Computed values

## O2Zr [P4_2/nmc], tetragonal structure, in shear on (010) along [001], other stresses relaxed
r2SCAN meta-GGA results
deformation energy (1.4% strain in shear): 0.2 meV per atom
deformation energy (2.4% strain in shear): 0.6 meV per atom
deformation energy (3% strain in shear): 0.8 meV per atom
deformation energy (3.5% strain in shear): 1.1 meV per atom
deformation energy (4.4% strain in shear): 1.5 meV per atom
deformation energy (5.2% strain in shear): 2.0 meV per atom

## Si [Fd-3m], ordered alloy with Ga on 1 of 16 Si sites, neutral Si15Ga cell of symmetry F-43m, in tension along [111], other stresses relaxed
r2SCAN meta-GGA results
energy relative to the unstrained structure at 15% tensile strain: 196.6 meV per atom
energy relative to the unstrained structure at 17.5% tensile strain: 258.1 meV per atom
energy relative to the unstrained structure at 20% tensile strain: 321.3 meV per atom
energy relative to the unstrained structure at 22.5% tensile strain: 383.6 meV per atom

## Au [Fm-3m], fully relaxed (110)[1-10] shear deformation
r2SCAN meta-GGA results
deformation energy (17.5% strain in shear): 11.2 meV per atom
deformation energy (21% strain in shear): 14.2 meV per atom
deformation energy (24.5% strain in shear): 16.8 meV per atom

## CSi [P6_3mc], 4H, (10-11)[-12-10] shear, all other stress components relaxed
r2SCAN meta-GGA results
deformation energy (1.4% strain in shear): 1.3 meV per atom
deformation energy (3.5% strain in shear): 8.1 meV per atom
deformation energy (7% strain in shear): 32.3 meV per atom
deformation energy (10.5% strain in shear): 71.7 meV per atom
deformation energy (14% strain in shear): 125.2 meV per atom
deformation energy (17.5% strain in shear): 191.4 meV per atom